First-principles data

ilmenite-type MnNiO3 [R-3]
functional: DFT-r2SCAN
formation energy from the elements: -1.75 eV/atom